K3LiF4 (Pm-3m)
functional: r2SCAN
remark: doubtful: the cell and its end members may not have kept one structure
energy of mixing from LiF and KF in the Fm-3m structure: 177.6 meV/atom